| compound | space group | system | functional | remark | surface formation energy [J m⁻²] |
|---|---|---|---|---|---|
| BaPt<sub>4</sub>Al<sub>4</sub>(100) surface | I4/m | 8.7 Å thin film | DFT-r2SCAN | - | 1.30 |
| IrCu<sub>3</sub>(10-10) surface | P6<sub>3</sub>/mmc | 13.4 Å thin film | HISS | doubtful: it includes the strain energy of another functional's geometry | 2.07 |
| ordered InCl<sub>0.6</sub>I<sub>0.4</sub>(010) surface | C2/m | 9.5 Å thin film | DFT (LDA) | doubtful: it includes the strain energy of another functional's geometry | 0.21 |
| La5AuSn2 | Pbam | (100) surface, 12.1 Å film | DFT-PBEsol | - | 0.92 |
| ruthenium oxide (RuO<sub>2</sub>) | P4<sub>2</sub>/mnm | (100)-oriented surface, 11.2 Å thin film | DFT (LDA) | doubtful: it includes the strain energy of another functional's geometry | 2.01 |
| ZrNbNO<sub>3</sub>(100) surface | P2<sub>1</sub> | 10.0 Å thin film | WC | doubtful: it includes the strain energy of another functional's geometry | 1.35 |
| CaPtGa2 | Cmcm | (010) surface, 15.1 Å film | r²SCAN+SOC | - | 0.91 |
| PdAu<sub>2</sub>Sn<sub>4</sub>(010) surface | C2/m | 10.4 Å thin film | DFT-r2SCAN | - | 0.85 |
| RbO<sub>2</sub>F<sub>2</sub>(010) surface | C2/m | 4.4 Å thin film | DFT-r2SCAN | doubtful: it includes the strain energy of another functional's geometry | 0.15 |
| Rh<sub>5</sub>Sn(010) surface | C2/m | 3.9 Å thin film | vdW-DF-cx | doubtful: it includes the strain energy of another functional's geometry | 2.39 |
| SrCuGe | P-6m2 | (11-20) surface, 12.5 Å film | DFT-PBEsol | - | 1.00 |
| IrPd<sub>2</sub>Te<sub>6</sub>(10-10) surface | P-31m | 18.5 Å thin film | r²SCAN+SOC | doubtful: it includes the strain energy of another functional's geometry | 0.63 |